DFT results

[DFT-LDA] bcc W, -1% biaxial strain parallel to (001): bulk resistivity × MFP, basal plane = 7.342 10⁻¹⁶ Ω m², product of resistivity and electron mean free path along the c direction = 7.532 10⁻¹⁶ Ω m²
[r²SCAN] NbAl₂ (space group P6/mmm, #191): bulk resistivity × MFP, basal plane = 12.17 10⁻¹⁶ Ω m², product of resistivity and electron mean free path along the c direction = 10.06 10⁻¹⁶ Ω m²
[r²SCAN] AlCu (space group R-3m): bulk resistivity × MFP, basal plane = 7.075 10⁻¹⁶ Ω m², product of resistivity and electron mean free path along the c direction = 10.68 10⁻¹⁶ Ω m²
[GGA-PBEsol] L12 TaCo₃ (space group Pm3̄m, #221), uniaxially strained by -1% along [001]: bulk resistivity × MFP, basal plane = 9.364 10⁻¹⁶ Ω m², product of resistivity and electron mean free path along the c direction = 9.522 10⁻¹⁶ Ω m², elastic strain energy = 1.023 meV/atom, σ_uniaxial (tensile > 0) = -2.825 GPa